Computed values

- Si(100)-(2×1), with one H on each dimer atom, band of the bend of SiH bonded to three Si (2 modes per cell) at the reacting site after the step Si-H* + HfCp(NMe2)3 → Si-Hf(C5H5)(NMe2)2* + HNMe2, 1.2 nm² cell: r2SCAN+rVV10 (remark: not checked against measurements; this method's intensities are noisy on Si and Ge, and weak ones by twofold or more; the product may have lower forms) infrared intensity (per cell, field normal to the surface) 0.2 km/mol
- α-cristobalite SiO2(101) with 4.9 single silanols per nm², band of the skeletal bend at C bonded to three C and Hf (mixed with the C-C stretch of CH3 bonded to C; 4 modes per cell) at the reacting site after the step O-H* + Hf(MeCp)2Me(OMe) → O-Hf(MeCp)2(OMe)* + CH4, 1.6 nm² cell: rev-vdW-DF2 (remark: not checked against measurements; the product may have lower forms) infrared intensity (per cell, field normal to the surface) 0.8 km/mol
- hydroxylated monoclinic HfO2(-111), with 2.3 terminal OH and 2.3 bridging OH per nm², band of the Hf-O stretch of OH bonded to Hf (mixed with the torsion of OH bonded to Hf; one mode per cell) at the reacting site before the step O-H* + SiMe3Cl → O-SiMe3* + HCl, 1.3 nm² cell: GGA-PBEsol (remark: not checked against measurements; rough, from few k-points) infrared intensity (per cell, summed over both in-plane directions) 26 km/mol
- Ge(100)-(2×1) with coadsorbed OH and H (one pair per dimer, all OH along one edge of the dimer row), band of the symmetric C-H stretch of CH3 bonded to N (6 modes per cell) at the reacting site after the step O-H* + Hf(NMe2)4 → O-Hf(NMe2)3* + HNMe2, 1.3 nm² cell: r2SCAN+rVV10 (remark: not checked against measurements; this method's intensities are noisy on Si and Ge, and weak ones by twofold or more; the product may have lower forms) infrared intensity (per cell, field normal to the surface) 140 km/mol
- β-Si3N4(0001) with NH2 and NH coverages of 6.0 and 6.0 nm⁻², band of the N-H stretch of hydrogen-bonded NH bonded to Hf and Si (one mode per cell) at the reacting site after the step N-H* + HfCp(NMe2)3 → N-Hf(C5H5)(NMe2)2* + HNMe2, 1.5 nm² cell: GGA-PBEsol (remark: not checked against measurements; the product may have lower forms; rough, from few k-points) infrared intensity (per cell, summed over both in-plane directions) 540 km/mol
- hydroxylated monoclinic ZrO2(-111) (bridging OH density 4.5 nm⁻²), band of the antisymmetric deformation of CH3 bonded to Si (6 modes per cell) at the reacting site after the step O-H* + SiMe3(NMe2) → O-SiMe3* + HNMe2, 1.3 nm² cell: rev-vdW-DF2 (remark: not checked against measurements; the product may have lower forms) infrared intensity (per cell, field normal to the surface) 5.8 km/mol
- clean Ru(0001), band of the bend of CH bonded to two C and Ru (the 6th highest in wavenumber of 7 such; 2 modes per cell) at the reacting site after the step aniline → NHPh* + H* (aniline dissociates at a bond to H), 1.0 nm² cell: r2SCAN+rVV10 (remark: not checked against measurements; the product may have lower forms) infrared intensity (per cell, field normal to the surface) 0.3 km/mol
- (0001)-oriented α-Al2O3 with a bare surface, band of the rock of CH3 bonded to N (the 3rd highest in wavenumber of 3 such; 2 modes per cell) at the reacting site after the step SiMe3(NMe2) → SiMe3* + NMe2*, 1.4 nm² cell: GGA-PBEsol (remark: not checked against measurements; the product may have lower forms; rough, from few k-points) infrared intensity (per cell, summed over both in-plane directions) 1.4 km/mol